{"formula": "MgWSe4", "sg": "P2/c", "xc": "r2SCAN+rVV10", "DOS within ~0.4 eV of EF [states/eV per atom]": 0.235}
{"formula": "Mo3ReS6Te2", "sg": "Cm", "case": "at 4 GPa", "xc": "r2SCAN+D3(BJ)", "DOS within ~0.4 eV of EF [states/eV per atom]": 0.234}
{"formula": "Y3Cu4Ge4", "sg": "Immm", "case": "+3% uniaxial strain along [001], other dimensions held", "xc": "hybrid DFT (HSE06)", "remark": "doubtful: the average over energy may be far from the value at the Fermi level itself, and can even change the other way", "DOS within ~0.4 eV of EF [states/eV per atom]": 0.174}
{"formula": "ZrIrSi", "sg": "Pnma", "xc": "MS1", "DOS within ~0.4 eV of EF [states/eV per atom]": 0.507}